## cadmium telluride, silver–chlorine complex (Ag_Cd–Cl_Te), defect charge 0, point group C3v
HSE06 at r2SCAN's lattice results
mean bond length d_Cl–Cd from the defect Cl to its 3 nearest Cd atoms (64-atom host supercell, 1×1×1 k-mesh): 2.769 Å